DFT results

According to LDA, silicon(IV) selenide (C2221, No. 20) has a calculated smallest direct gap of 1.779 eV.

According to r²SCAN, ordered Ga0.5Al0.5As (Cm, No. 8) has a ΔHf of -0.5 eV atom⁻¹.

According to HSE06+D3, C6H11NO5 (P1, No. 1) (1 GPa) has a calculated band-gap energy of 6.5 eV.

According to PBEsol, YHfFe2CGe2 (Cm, No. 8) has an atomic volume of 15 Å^3/atom.

At the PBEsol level, MgPb3S2SeTe (I4mm, No. 107) shows a ΔHf of -0.6 eV atom⁻¹.

According to PBEsol, Ti3Sn (Pm-3m, No. 221) (+0.8% (001) biaxial strain) has an average vF of 1.887 10⁵ m/s, a ΔE vs. the undeformed cell of 0.352 meV/atom and a mean in-plane normal stress in the tension-positive convention of 0.319 GPa.

According to r²SCAN+D3(BJ), C18H14O2S2 (P-1) (at 4 GPa) has a cell parameter a of 3.504 Å, a length of lattice vector b of 9.472 Å, a unit-cell parameter c of 9.947 Å, a theoretical density of 1.757 g/cm^3, a nearest-neighbor distance averaged over all atoms of 1.162 Å and a shortest H nearest-neighbour distance of 1.078 Å.

At the r²SCAN level, Ag2NiGeSe4 (Pmn21) shows a N(E) within ~0.4 eV of EF of 0.673 states/eV per atom.

According to PBEsol, NbMnAs (P-62m, No. 189) (remark: not the ground state; doubtful: the cell's symmetry or starting geometry may have kept it from a lower structure) has a N(E) within ~0.2 eV of EF of 0.643 states/eV per atom, an electron spin polarization in an energy window around EF of 8.33 %, a maximum site-projected spin moment of 1.424 Bohr magnetons, a magnetocrystalline anisotropy energy (positive for an easy axis) of -0.064 meV/atom, a Ku of -0.728 MJ/m³ and an orbital magnetic moment of the most magnetic element of 0.017 Bohr magnetons.

At the r²SCAN level, Zr2CoSi2 (C2/m) (-1.5% uniaxial strain along [001]) shows a longest Co bond length in the first coordination shell of 2.396 Å and a mean lateral strain ε_lat of 0.379 %.

At the r²SCAN level, TiNbMo2O6 (R3, No. 146) (cell parameters taken from TiVMo2O6) shows a N(E) within ~0.2 eV of EF of 0.224 states/eV per atom and a maximum site-projected spin moment of 1.719 Bohr magnetons.

At the r²SCAN level, Ti4AuC2As (P-6m2, No. 187) (+1.5% strain applied along the [11-20] axis) shows a mean lateral strain ε_lat of -0.468 %.

At the PBEsol level, Ti5Ru3 (P4/mmm) (+2.4% biaxial strain in the (100) plane) shows an atomic volume of 15 Å^3/atom.

According to LDA, FeNiSi (P63/mmc, No. 194) has a N(E) within ~0.2 eV of EF of 1.086 states/eV per atom, an electron spin polarization in an energy window around EF of -47.54 % and a maximum site-projected spin moment of 1.265 Bohr magnetons.

According to HSE06, Fe6PtPdNi2 (P4mm, No. 99) (-1.5% (001) biaxial strain) has a net spin moment of 2.1 μB per atom.

At the PBEsol level, PbAuF5 (P-1, No. 2) (remark: without LO-TO splitting) shows a maximum zone-center phonon frequency (no LO-TO splitting) of 550 cm^-1.